AuNiSr₂N (P4/mmm, No. 123), neutral hydrogen interstitial (Hᵢ), calculated in a cell of 30 atoms / PBEsol / N(E) within ~0.4 eV of E_F: 0.482 states/eV per atom
Ga₂ZnZr (P4/mmm, No. 123), neutral zirconium vacancy (V_Zr), calculated in a cell of 32 atoms / r²SCAN / N(E) within ~0.4 eV of E_F: 0.290 states/eV per atom
Ga₆N₅As (Cm, No. 8), neutral gallium vacancy (V_Ga) (site 2 of 6), calculated in a cell of 24 atoms / MVS (remark: doubtful: a label or description may not fit the structure that was computed) / N(E) within ~0.4 eV of E_F: 0.192 states/eV per atom
Ru₂LaSi₂N (I4/mmm, No. 139) / r²SCAN / N(E) within ~0.4 eV of E_F: 0.319 states/eV per atom
Nb2WAlC2 (P63mc), Sn substituting for Al, 1 in 8 / r2SCAN+rVV10 / N(E) within ~0.4 eV of E_F: 0.405 states/eV per atom
TaMo4 (I4/mmm) / r²SCAN / N(E) within ~0.4 eV of E_F: 0.447 states/eV per atom
Zr₂Hf₃CN₄ (C2/m, No. 12), tungsten substituting for zirconium (W_Zr), site fraction 1/6 / r²SCAN / N(E) within ~0.4 eV of E_F: 0.301 states/eV per atom
Pd₆Ge₂Sb (P31m, No. 157) / r2SCAN+rVV10 / N(E) within ~0.4 eV of E_F: 0.218 states/eV per atom